Calculated properties

With HSE06+D3, we obtain for a sheet of MgTe in R-3m (4 layers) a mean distance to the closest neighbouring atom of 2.776 Å, a separation of the outermost nuclei along the surface normal of 25.05 Å and an average spacing between adjacent layers of 7.124 Å. Calculations on the (010) surface of TiW3 in Immm (6.6 Å film) with r2SCAN yield a mean distance to the closest neighbouring atom of 2.691 Å, a vertical distance between the film's topmost and bottommost nuclei of 4.474 Å and a shortest interatomic distance d<sub>min</sub> of 2.669 Å. Calculations on ordered BaSe<sub>0.5</sub>Te<sub>0.5</sub> (110) in P4/mmm (d<sub>slab</sub> = 13.5 Å) with HSE06 yield a mean distance to the closest neighbouring atom of 3.333 Å, a vertical distance between the film's topmost and bottommost nuclei of 10.60 Å and a shortest interatomic distance d<sub>min</sub> of 3.216 Å. With HSE06, we obtain for Cs<sub>2</sub>Cd<sub>2</sub>SnTe<sub>4</sub> (010) in C2/m (d<sub>slab</sub> = 4.6 Å) a mean distance to the closest neighbouring atom of 2.971 Å, a vertical distance between the film's topmost and bottommost nuclei of 2.695 Å and a shortest interatomic distance d<sub>min</sub> of 2.704 Å. Calculations on Ba<sub>2</sub>HgAsBi (100) in Cmc2<sub>1</sub> (d<sub>slab</sub> = 4.8 Å) with PBEsol yield a mean distance to the closest neighbouring atom of 2.835 Å, a vertical distance between the film's topmost and bottommost nuclei of 5.578 Å and a shortest interatomic distance d<sub>min</sub> of 2.609 Å. Calculations on A15 molybdenum (001) (d<sub>slab</sub> = 10.6 Å) with r2SCAN yield a mean distance to the closest neighbouring atom of 2.523 Å, a vertical distance between the film's topmost and bottommost nuclei of 9.712 Å and a shortest interatomic distance d<sub>min</sub> of 2.336 Å. Calculations on the (100) surface of NbAs<sub>2</sub> (niobium diarsenide) in C2/m (d<sub>slab</sub> = 16.3 Å) with r2SCAN yield a mean distance to the closest neighbouring atom of 2.616 Å, a vertical distance between the film's topmost and bottommost nuclei of 14.78 Å and a shortest interatomic distance d<sub>min</sub> of 2.474 Å. With PBEsol, we obtain for Ce<sub>2</sub>AuP<sub>2</sub>O (110) in C2/m (d<sub>slab</sub> = 3.9 Å) a mean distance to the closest neighbouring atom of 2.280 Å, a vertical distance between the film's topmost and bottommost nuclei of 3.037 Å and a shortest interatomic distance d<sub>min</sub> of 2.144 Å.